* monoclinic hafnium oxide, substitutional osmium impurity at the hafnium site, spin-polarized, total moment 1 μB at charge state -1 and 0 μB at charge state -2: HSE06 + one-dimensional multiphonon theory (remark: the carrier changes its orbital on the way; such values missed their lab check badly, and real capture can be far faster) direct nonradiative multiphonon electron capture cross section at T = 300 K, initial charge state -1 8.4e-17 cm², direct nonradiative multiphonon electron capture cross section at T = 150 K, initial charge state -1 2.2e-17 cm², direct nonradiative multiphonon electron capture cross section at T = 450 K, initial charge state -1 1.4e-16 cm², electron capture coefficient Cn at 300 K by direct multiphonon capture, initial charge state -1 7.9e-10 cm³/s, apparent activation energy for thermally activated electron capture, from σn(T) near 300 K, capture at charge -1 0.04 eV
* 4H-silicon carbide in P63mc, nitrogen interstitial, net magnetization 1 μB (q = 0), 0 μB (q = -1), metastable geometry for q = -1: HISS + one-dimensional multiphonon theory with HSE06 coupling (remark: from an extrapolated curve; other routes probably dominate; such values missed their lab check badly, and real capture can be far faster) hole-capture cross section of the -1 charge state at 300 K, direct multiphonon process 5.2e-21 cm²